- Tl2TiO3 (space group P21/m, #11): HSE calculated least direct gap 3.12 eV, calculated band gap with spin-orbit coupling 2.82 eV